Simulation summary

When a (100)-oriented surface of orthorhombic La3Pt3Ni intermetallic (space group #44) (6.0 Å thick) is calculated with r²SCAN, the theoretical energy band gap is 0.00 eV.
We ran HSE on orthorhombic vanadium molybdenum boride V2MoB4 (space group #71) and found that its theoretical energy band gap is 0.00 eV.
When hexagonal lanthanum copper phosphide La2Cu6P3 (space group #189) is calculated with BEEF-vdW, the theoretical energy band gap is 0.00 eV.
We ran HSE on a (100)-oriented monoclinic copper iridium sulfide CuIrS2 surface (space group #10) (11.8 Å thick) and found that its theoretical energy band gap is 1.48 eV.
We ran HSE on a (010)-oriented surface of monoclinic In4Bi intermetallic (space group #12) (4.7 Å thick) and found that its theoretical energy band gap is 0.00 eV.
When orthorhombic SnGeO4 (space group #65) is calculated with DD-r2SCANH, the theoretical energy band gap is 3.99 eV.
When a (101)-oriented surface of tetragonal LaSc5Al4 intermetallic (space group #123) (13.2 Å thick) is calculated with HSE, the theoretical energy band gap is 0.00 eV.
We ran r²SCAN on the (100) surface of SrMgSi (space group Pnma) (11.6 Å film) and found that its theoretical energy band gap is 0.00 eV.